When Br₆K₂Ni [Fm-3m] is calculated with r2SCAN+U+rVV10, the states at the Fermi level per eV per atom of its element (Ni 3d) is 0.18 and the states at the Fermi level per eV per atom of its element (Br 4p) is 0.71. We ran r²SCAN on Ti2NiPdSn2 [Pm] and found that its electron density of states mass is 0.93 m_e, its effective density of conduction states at 300 K is 2.2e+19 per cm³, its distance to the next conduction band is 0.16 eV, its hole mass is 1.8 m_e, its hole density of states mass is 2.9 m_e and its effective density of valence states at 300 K is 1.2e+20 per cm³. We ran r²SCAN on Ca₂Cu₂Zn₃ [C2/m] and found that its bulk modulus is 59 GPa. When AgCuBr2 [Cm] is calculated with HSE06, the theoretical least direct gap is 2.56 eV and the theoretical band gap with spin-orbit coupling is 2.39 eV. When NiAs-type PV [P6₃/mmc] is calculated with r²SCAN, the net magnetic moment is 0.00 μB per atom. We ran r2SCAN+rVV10 on GeS₂Sn [Pmc2₁] and found that its energy above hull is 20 meV/atom, its cohesive energy is 3.81 eV/atom, its density is 4.68 g/cm³ and its formation energy with spin-orbit coupling is -0.388 eV/atom. When As₃Rh₆ScSi [P-6m2] is calculated with r²SCAN, the resistivity times mean free path along worst axis is 20.8 ×10⁻¹⁶ Ω m². When K₂MnO₁₂U₃ [R-3m] is calculated with r2SCAN+U shifted to the HSE06 gap, the onset of direct absorption at 1 per μm is 3.21 eV, the theoretical onset above band gap is 0.18 eV, the onset of direct absorption at 10 per μm is 3.57 eV, the direct absorption at 589 nm is 0.00 per μm and the efficiency of an ideal solar cell 0.5 μm thick by direct absorption is 2.6 %. When Po₂RbSc [R-3m] is calculated with r2SCAN+rVV10, the electron density of states mass is 2.1 m_e, the effective density of conduction states at 300 K is 7.5e+19 per cm³, the distance to the next conduction band is 0.88 eV, the hole mass is 0.37 m_e, the hole density of states mass is 0.80 m_e and the effective density of valence states at 300 K is 1.8e+19 per cm³. When Al₂Ba₂CaPt₇ [R-3m] is calculated with r²SCAN (remark: metallic, and in good metals electrons carry most of the heat), the bulk over shear modulus is 2.55, the longitudinal sound speed is 3.81 km/s, the transverse sound speed is 1.94 km/s, the mean sound speed is 2.17 km/s, the Debye temperature is 239 K and the minimum lattice thermal conductivity is 0.59 W/(m K). When C₁₂H₁₆NiO₂S₈ [P-1] is calculated with r2SCAN+rVV10, the mean Bader basin volume (Ni) is 14.3 Å³, the mean Bader basin volume (H) is 6.5 Å³, the mean Bader basin volume (C) is 8.7 Å³, the mean Bader basin volume (O) is 12.0 Å³ and the mean Bader basin volume (S) is 25.8 Å³. When AgAl₄Zn₅ [C2/m] is calculated with r²SCAN, the states at the Fermi level per eV per atom of its element (Ag 4d) is 0.063, the states at the Fermi level per eV per atom of its element (Zn 3d) is 0.011 and the states at the Fermi level per eV per atom of its element (Al 3p) is 0.26. When Hf4Ru3Cu [Pmmm] is calculated with r²SCAN, the volume is 16.9 Å³ per atom. We ran r²SCAN on NiPd₁₄Pt [Amm2] and found that its volume is 14.8 Å³ per atom. We ran r²SCAN on F₆HgKRb [P3m1] and found that its volume is 16.4 Å³ per atom. We ran r²SCAN on Al₉Fe₂Mg [P6/mmm] and found that its elastic constant (C11) is 205 GPa, its elastic constant (C12) is 54.5 GPa, its elastic constant (C13) is 52.6 GPa, its elastic constant (C33) is 69.0 GPa and its elastic constant (C44) is 72.7 GPa. We ran r²SCAN on CeLi₂N₂ [P-3m1] and found that its mean electron effective mass is 11.00 electron masses. We ran r²SCAN on Al₃Ta₃Ti₂ [Pmmm] and found that its resistivity times mean free path along worst axis is 15.9 ×10⁻¹⁶ Ω m². We ran r²SCAN on Ho3Ir3Ga8 [Immm] and found that its electrons per atom (filled shells, Ho 5d) is 2.1, its band centre from the Fermi level (filled shells, Ho 5d) is -2.83 eV, its electrons per atom (filled shells, Ir 5d) is 8.0, its band centre from the Fermi level (filled shells, Ir 5d) is -2.94 eV, its electrons per atom (filled shells, Ga 4s) is 1.0 and its band centre from the Fermi level (filled shells, Ga 4s) is -7.12 eV. When MgO₆PaSb [P-31c] is calculated with r²SCAN, the electrons per atom (filled shells, Pa 6d) is 1.5, the band centre from the valence band top (filled shells, Pa 6d) is -3.13 eV, the electrons per atom (filled shells, Pa 5f) is 1.4, the band centre from the valence band top (filled shells, Pa 5f) is -1.76 eV, the electrons per atom (filled shells, Sb 5s) is 0.7 and the band centre from the valence band top (filled shells, Sb 5s) is -7.53 eV. We ran r²SCAN on BaCuN [C2/c] and found that its bulk over shear modulus is 2.56, its longitudinal sound speed is 3.91 km/s, its transverse sound speed is 1.98 km/s, its mean sound speed is 2.22 km/s, its Debye temperature is 241 K and its minimum lattice thermal conductivity is 0.58 W/(m K). We ran r2SCAN+rVV10 on CeP₆Sr₃Th₂ [C2/m] and found that its hole mass (along a) is 0.74 m_e, its hole mass (along b) is 0.74 m_e and its hole mass (normal to the ab plane) is 1.1 m_e. When CrPd₉V₂ [P4/mmm] is calculated with r²SCAN, the theoretical band gap is 0.00 eV. We ran r²SCAN on Ac₂N₂Te [C2/c] and found that its mean Bader charge (Ac) is 1.92 e, its mean Bader charge (N) is -1.24 e and its mean Bader charge (Te) is -1.35 e.